First-principles data

[G0W0@ωB97X-D3(BJ)//ωB97X-D3(BJ)] gaseous SiHF3, name: trifluorosilane (remark: not checked against measurements): binding energy of occupied level 7 (counted from the highest, with levels of like energy grouped) = 20.8 eV, binding energy of occupied level 8 (counted from the highest, with levels of like energy grouped) = 38.2 eV, binding energy of occupied level 9 (counted from the highest, with levels of like energy grouped) = 38.9 eV
[DD-PBE0 on HSE06 geometries] ordered Hf0.5Zr0.5O2 in Pc, monoclinic, magnesium on the hafnium site complexed with tungsten on the hafnium site, polar orthorhombic phase, Hf and Zr in alternate (001) planes, charge -2, spin 1, about C1 symmetry, nucleus: Mg with 6 O at 2.07 to 2.30 Å, part of the defect, 3.57 Å from the atom with the most spin (remark: the sign means little, as η is near 1): quadrupole coupling eQVzz/h of ²⁵Mg = -4.80 MHz
[PBEsol + Landauer transport] Ni substituted for Ti at the (131) twin boundary in TiSi2 (C54 structure), coverage of 1.37 solute atoms per nm², with c the longest axis and a the shortest (remark: the same calculation in r2SCAN missed its lab check on pure metals' clean boundaries; may not be converged): specific resistance added to the clean boundary's = 0.19 fΩ m², specific resistance = 2.11 fΩ m², mean electron reflection probability = 56.7 %, Landauer conductance per area = 0.2694 ×10¹⁵ S/m²
[r²SCAN+rVV10] a Si dangling bond (backed by three O) near the interface of SiO2 on Si0.75Ge0.25(001) strained to Si, 3.6 Å into the amorphous SiO2 from interface 2, total charge 0, reaction: Si-H + NH3 → Si-NH2 + H2 (remark: one path at one site in one model; the reactants have a lower arrangement; not checked against measurements): forward barrier = 1.38 eV
[DD-RSH-CAM] cubic Dy2O3, beryllium on the dysprosium site, at the 8a Wyckoff position with 6 O nearest neighbours, average distance 2.28 Å (remark: this charge state isn't settled): distance from the Be atom to its nearest neighbour, O (charge -1) = 1.58 Å, displacement of the Be atom from the lattice site (charge -1) = 1.03 Å
[HSE06+D3(BJ)//r²SCAN+rVV10] isolated Mg adatom on the bare InP(110) surface, not reacted with the substrate (remark: the same calculation in r2SCAN+rVV10 missed its lab check; the intact adatom is only metastable): binding energy against the free atom (positive if bound) = 1.75 eV
[PBEsol ΔSCF on r²SCAN+rVV10 geometries] clean AlN(10-10) slab, Hf atom (bonded to 4 N, and to 2 N of the surface) of intact adsorbed Hf(NMe2)4, adsorbate coverage of 0.59 per nm² (remark: not checked against measurements; partly dissociated, with a bond stretched by over 18%; less sure for a transition metal in a compound): core-level Hf 4f7/2 binding-energy shift (relative to Hf bonded to 4 N in gaseous Hf(NMe2)4) = 1.25 eV
[r²SCAN on r²SCAN+rVV10 geometries] a-HfO2 with F coverage of 6.7 nm⁻², O atom (bonded to H and C, and to Hf of the surface; donating an H bond to O) of intact adsorbed hexafluoroacetylacetone (enol), adsorbate coverage of 0.84 per nm² (remark: one small patch, and a learned potential made the glass; the surface is metastable, as it has a lower form; a bond of the surface opens): Bader charge of O (ground state) = -1.24 e, Bader charge of O (with the core hole, counting its charge) = -0.76 e, adsorbate's gain of Bader electrons with the core hole (which overstates the charge transfer) = 0.20
[HSE06 on r²SCAN geometries] amorphous In-Ga-Zn-O (In:Ga:Zn = 1:4:1), O atom (bonded to 1 In and 2 Ga at 1.86 to 2.14 Å), defect-free quenched configuration #6 (remark: such values missed their lab check; a learned potential made the glass): quadrupole coupling C_Q of ¹⁷O = 5.87 MHz
[LAK ΔSCF on r²SCAN geometries] amorphous InGaZnO4 (cooled at 3 K/ps), Zn atom (neighbours O at 1.94, 1.99, 2.00 and 2.02 Å; nearest metal Zn at 3.04 Å; 2.17 Å from the defect) at an O vacancy (charge +2; the missing O was bonded to 2 Ga and 2 Zn; nearest metals Ga at 2.1 Å, Zn at 2.2 Å, Zn at 2.3 Å, Ga at 2.4 Å and In at 3.4 Å) (remark: not checked against measurements; a learned potential made the glass; without the cell's charged background, about 0.2 eV higher per unit of positive charge): core-level Zn 2p binding-energy shift (relative to its element's mean in the defect-free film) = 0.20 eV
[LAK on r²SCAN geometries] amorphous In-Ga-Zn-O (In:Ga:Zn = 3:1:1), O atom (bonded to 3 In; 2.73 Å from the defect) at interstitial H (charge -1; as H on metal; nearest metals In at 1.8 Å, In at 1.9 Å, In at 3.1 Å, In at 3.3 Å and Ga at 3.4 Å) (remark: such values missed their lab check; a learned potential made the glass; usually not the lowest form at this charge): quadrupole coupling C_Q of ¹⁷O = 3.61 MHz
[G0W0@ωB97X-D3(BJ)//ωB97X-D3(BJ)] gaseous TiCl4(thf), name: tetrachloro(tetrahydrofuran)titanium (remark: not checked against measurements): binding energy of occupied level 7 (counted from the highest, with levels of like energy grouped) = 12.6 eV, binding energy of occupied level 8 (counted from the highest, with levels of like energy grouped) = 12.8 eV, binding energy of occupied level 9 (counted from the highest, with levels of like energy grouped) = 12.8 eV, binding energy of occupied level 10 (counted from the highest, with levels of like energy grouped) = 12.9 eV, binding energy of occupied level 11 (counted from the highest, with levels of like energy grouped) = 13.2 eV, binding energy of occupied level 12 (counted from the highest, with levels of like energy grouped) = 13.3 eV
[r²SCAN on HSE06 geometries] beta-Ga2O3 in C2/m, monoclinic, zinc on the gallium site complexed with the oxygen vacancy, charge 0, spin 1/2, on the O site with 3 Ga at a mean 1.91 Å and the Ga site with 6 O at a mean 2.00 Å, about C1 symmetry, nucleus: Ga with 5 O at 1.91 to 1.98 Å, 3.51 Å from the atom with the most spin (remark: this charge is never the stable one; the isotropic part lacks core polarization; in a test radical the isotropic part was over 25% off the all-electron value): isotropic ⁶⁹Ga hyperfine coupling a = 97.5 MHz, axial ⁶⁹Ga hyperfine coupling b (A∥ = a + 2b) = 6.56 MHz
[HSE06 on r²SCAN+rVV10 geometries] Ba+Ta co-substituted HfO2 with the tetragonal P42/nmc structure (cation-site fractions: 6.25% Ba, 12.5% Ta), fully relaxed, single Hf26Ta4Ba2O64 SQS (remark: the same calculation in r2SCAN+rVV10 missed its lab check; the tetragonal cell is distorted, and is tetragonal only on average): energy relative to the polar Pca21 phase = 11.3 meV per formula unit
[rev-vdW-DF2] alpha-cristobalite SiO2 (101) surface carrying 4.9 × 10¹⁴ single silanols/cm², band of the symmetric C-H stretch of CH3 bonded to N (one mode per cell) at the reacting site after the step O-HfCl3* + MeNH2 → O-HfCl2(NHMe)* + HCl (earlier: HfCl4 binds at O-H and loses Cl as HCl), cell covering 1.6 square nanometres (remark: not checked against measurements; the product may have lower forms): infrared intensity (per cell, field normal to the surface) = 47 km/mol
[HSE06 (relaxed in HSE06)] a-Ga-Sn-Zn-O (Ga:Sn:Zn = 1:2:4) containing an H_i defect, averaged over sites (remark: a learned potential made the glass; probably too shallow; leaves out levels buried in the valence band, so may be too shallow): filled Kohn-Sham level of H relative to the conduction band minimum (charge -1) = -2.09 eV